Calculated properties

Compound, Symmetry, System, Functional, Result
Sn3SeTe2, P-3m1, -, DFT-r2SCAN, unit-cell parameter a 4.408 Å; unit-cell edge length c 10.87 Å
CaRhSi, No. 129, -, DFT-PBEsol, cell volume per atom 19.1 Å³ per atom
SrMg2Sn2, Cmme, "Al substituting for Sn (4-fold site), 1 in 12", PET-OMAD-S (machine-learned potential), energy of substitution 0.59 eV
GaAl2As3, Cmc21, "(010) surface, 10.4 Å film", MACE-MPA-0 (machine-learned potential), surface formation energy 0.58 J/m²
Ge₇S₂Se₃Te₂, No. 8, "neutral V_S defect (site 2 of 2), 42 atoms per supercell", DFT-HSE06, calculated largest spacing between adjacent energy levels near the Fermi level 0.258 eV; calculated E_gap (HOMO-LUMO) 0.258 eV
CoPt₂Cu, No. 123, "(110) face, film thickness 3.8 Å", DFT (LDA), density of states N(E) averaged over approximately EF ± 0.2 eV 1.258 states/eV per atom; spin polarisation of the electronic states near the Fermi level -55.84 %; largest local magnetic moment (spin contribution) 2.053 μB
A15 W₃Si, -, -, r2SCAN-L, cell volume per atom 15.0 Å³ per atom
Zr₂CuS₄, No. 141, -, DFT-r2SCAN, density of states N(E) averaged over approximately EF ± 0.4 eV 0.377 states/eV per atom